Computed values

We ran DFT-r2SCAN on Cs2Li2ZrSe4 (space group C222, no. 21) and found that its electron effective mass is 1.06 m_e.
When Ag2HgSiSTe3 (space group Cm, no. 8) is calculated with r2SCAN+D4, the electron effective mass is 0.14 m_e.
We ran WC on CsBrF2 (space group P63/mmc, no. 194) and found that its electron effective mass is 1.23 m_e.
When I2Br (space group C2, no. 5) is calculated with SOGGA, the electron effective mass is 0.72 m_e.
When InB3N4 (space group Amm2) (+1.5% biaxial strain in the (010) plane) is calculated with TPSS (remark: doubtful), the electron effective mass is 0.32 m_e.
When C24F16N2 (space group P21/c, no. 14) is calculated with DFT (LDA), the electron effective mass is 6.60 m_e.
We ran DFT-r2SCAN on CaPb3Ge2O8 (space group C2) (-1% uniaxial strain along [010]) and found that its electron effective mass is 1.29 m_e.
When LaLuAl2O6 (space group P4/mmm, no. 123) is calculated with DFT-PBEsol, the electron effective mass is 0.49 m_e.
When Sc2Si4O11 (space group P-1) (at 6 GPa) is calculated with r2SCAN+D3(BJ) (remark: doubtful), the electron effective mass is 1.21 m_e.
We ran rev-vdW-DF2 on SiS2 (space group C2221) and found that its electron effective mass is 1.11 m_e.
When CaMg5As4 (space group P-3m1) (+1% biaxial strain in the (0001) plane) is calculated with DFT-PBEsol, the electron effective mass is 0.36 m_e.
We ran DFT-PBEsol on Cd3Hg2Zn3S8 (space group P3m1, no. 156) (uniaxial strain ε = -1.5% along [0001]) and found that its electron effective mass is 0.09 m_e.
When Mg2GeS4 (space group P-3m1, no. 164) is calculated with TASK, the electron effective mass is 0.52 m_e.
We ran BEEF-vdW on MnCr2SnO6 (space group R3, no. 146) and found that its electron effective mass is 1.66 m_e.
When C3H5N3O8 (space group Cmc21, no. 36) is calculated with HSE06+D3(BJ) (remark: doubtful), the electron effective mass is 6.00 m_e.
We ran rVV10 on Pb4H6Cl10Si4 (space group P-1, no. 2) and found that its electron effective mass is 0.72 m_e.